Calculated properties

| Formula | Case | Theory | Remark | Result |
|---|---|---|---|---|
| amorphous WO3 with 4.1 OH per nm² (a model of tungsten's native oxide) | reaction O-H* + SiMe2(NMe2)2 → O-SiMe2(NMe2)* + HNMe2 (with further changes of bonds; SiMe2(NMe2)2 = bis(dimethylamino)dimethylsilane), 1.46 nm² cell, gas at 10 Pa | transition-state theory on r2SCAN+rVV10 | not checked against measurements; one patch of a glass that a learned potential made; other bonds change too | Arrhenius activation energy for desorption of the gaseous product at 250 °C 0.39 eV; log10(A_des / s⁻¹) for the gaseous product at 250 °C 16.2; log10 k_des (k_des in s⁻¹) for the gaseous product at 250 °C 12.4 |
| amorphous Ga₂O₃ | Ga atom (neighbours O at 1.83, 1.86, 1.87 and 1.87 Å; nearest metal Ga at 2.78 Å; 4.01 Å from the defect) at an O vacancy (charge +1; the missing O was bonded to 3 Ga; nearest metals Ga at 1.7 Å, Ga at 2.0 Å, Ga at 2.3 Å, Ga at 3.1 Å and Ga at 3.6 Å) | HSE06 on r2SCAN geometries | not checked against measurements; a learned potential made the glass; this method's Ga and In couplings were 30 to 70% too small in two measured radicals; the isotropic part lacks core polarization; this form is never the stable one in HSE06 | ⁶⁹Ga isotropic hyperfine coupling constant 86.0 MHz; smallest-magnitude ⁶⁹Ga A-tensor principal value 83.0 MHz; gallium-69 principal hyperfine parameter A of intermediate magnitude 83.0 MHz; largest-magnitude principal value of the ⁶⁹Ga hyperfine tensor 91.0 MHz |
| InGaZnO₄ in a low-density amorphous state at 5.24 g/cm³ | O atom (bonded to 1 Ga and 3 Zn; 3.78 Å from the defect) at interstitial H (charge +1; as a hydroxyl; nearest metals Zn at 2.5 Å, Zn at 2.6 Å, Zn at 2.6 Å, In at 2.7 Å and In at 3.2 Å) | HSE06 on r2SCAN geometries | such values missed their lab check; a learned potential made the glass; includes a lasting rearrangement of the glass | ¹⁷O quadrupole coupling C_Q (eQV_zz/h) 2.94 MHz |
| aqueous cleavage of the Si-Ge bond of Si(OSiH3)2(GeH3)-GeH3 (a cluster model of SiGe under its native oxide) by F⁻ | associative pathway, 3 additional explicit waters, etchant concentration 1 mol/L | LC-ωPBE-D3(BJ)/SMD//B3LYP-D4 | this method missed its lab check; the change with temperature is unreliable; rough, as its top isn't a saddle; ωB97M-V's barriers for Ge and SiGe are far above those from measured etch rates | log10 k (Eyring, per bond, k in s⁻¹, 80 °C, 1 M etchant) 1.3 |
| bare WC(0001), ending in W | (dimethylamino)trimethylsilane adsorbed, lateral cell area 0.88 nm², under 10 Pa of gas | transition-state theory on optB88-vdW//r2SCAN+rVV10 | not checked against measurements; a lower, reacted state exists | log10(equilibrium coverage) of the molecularly adsorbed species at 250 °C, as a fraction of sites and with reactions neglected -3.9 |
| Hacac(ads) on Ru(101̄1) | Hacac: acetylacetone (enol) | rev-vdW-DF2 | - | ΔZPE_ads -0.04 eV; sum of net atomic Bader charges over the adsorbate -0.72 e; ΔWF on adsorption, 0.93 nm² per adsorbate -0.76 eV; highest harmonic vibrational frequency of the adsorbate 2991 cm⁻¹ |
| wurtzite GaN with Mg on 4.17% of the cation sites and O on 4.17% of the anion sites | stress-free, one quasi-random Ga46Mg2N46O2 cell | DFT-PBEsol | not checked against measurements | a 3.189 angstrom; c-axis lattice parameter 5.189 angstrom |
| clean Si(001)-2×1 | band of the scissor of SiH2 bonded to two Si (mixed with the scissor of SiH2 bonded to Si; one mode per cell) at the reacting site after the step Si2H6(g) → Si2H5* + H* (at the two atoms of one dimer (bare Si and bare Si)), 2.4 nm² cell | r2SCAN+rVV10 | the product may have lower forms | harmonic vibrational frequency 912 cm⁻¹; harmonic band position after H → D exchange 663 cm⁻¹ |
| first transition state in the aqueous cleavage of the Si-C bond of Si(OH)3-CH3 (a cluster model of a low-k organosilicate) by H3PO4 | 3 further explicit waters, etchant at 1 mol/L, dissociative path; at this point: Si-C breaks and 2 H transfers | ωB97M-V/SMD//B3LYP-D4 | - | Si-C Wiberg bond order (bond to the leaving group) 0.44; IAO charge on the central Si atom 1.92 e; leaving C atom charge (IAO) -0.92 e |
| amorphous In-Zn oxide (In:Zn = 5:1) | O atom (bonded to 3 In at 2.06 to 2.18 Å) (the higher in coupling of 2 such), defect-free, quenched sample 2 | r2SCAN with semicore states | such values missed their lab check; a learned potential made the glass | ¹⁷O quadrupole coupling C_Q (eQV_zz/h) 4.92 MHz |
| O3 adsorbed on β-Si3N4(0001) with 6.0 NH2 and 6.0 NH per nm² | coverage 0.67 per nm², intact | HSE06-D3//r2SCAN+rVV10 | not checked against measurements; the program warned about an electronic state; the gap nearly closes, so it's sensitive to the cell and method; at best metastable, as a reacted form is lower in r2SCAN+rVV10 | adsorption energy, defined as E(adsorbate/surface) − E(surface) − E(free adsorbate) -0.18 eV |
| bare Ge(100), with buckled dimers (p(2×2)) | C atom (in C2H5; bonded to 3 H and C) of reacted ZnEt2 (split into C2H5Zn (on Ge) and C2H5 (on Ge)), coverage 0.78 per nm² | HSE06 ΔSCF on r2SCAN+rVV10 geometries | its lab check passed, but had no case like this; other products may be lower | C 1s binding energy (referenced to the vacuum level of the adsorbate-free surface, calibrated to one measured line) 289.46 eV |
| a-Al₂O₃/a-InGaZnO₄ stack | Al atom (bonded to 4 O at 1.72 to 1.77 Å; 5.5 Å into the amorphous Al2O3 from the interface) in a stack | HSE06 ΔSCF | atoms' shifts narrowly missed their lab check; one small model of the interface; the frozen core made Al's shifts 12% off in test molecules | EB − ⟨EB⟩ for Al 2p (average taken inside the amorphous Al₂O₃) -0.40 eV |
| gaseous MoCl(CO)2 | name: dicarbonylchloromolybdenum | r2SCAN-D4//ωB97X-D3(BJ) | not checked against measurements; a ground state's spin is unsure | first vertical ionization energy 8.49 eV; adiabatic ionization energy (AIE) 7.91 eV; EA_vert 2.14 eV; AEA 2.54 eV |
| gas-phase dissociative electron attachment e⁻ + Hdmae → (CH3)2NCH2CH2⁻ + OH | parent molecule: 2-dimethylaminoethanol | r2SCAN-D4//ωB97X-D3(BJ) | not checked against measurements | reaction threshold energy from thermochemistry at 0 K 3.71 eV |
| pristine tungsten (110) substrate | C atom (in C2H6Si; bonded to 3 H and Si, and to W of the surface) of the adsorbed product of the step SiMe3* → SiMe2* + Me* (earlier: SiMe3(NMe2) dissociates at its bond to NMe2), θ = 0.88 nm⁻² | RPBE ΔSCF on r2SCAN+rVV10 geometries | its lab check passed, but had no case like this; the product may have lower forms | carbon 1s electron binding energy below the Fermi level after calibration against a single experimental peak 283.99 eV |